Simulation summary

Q: What does r2SCAN give for RhPd3 (I4/mmm)?
A: The site moments (Rh) is 1.31 μB.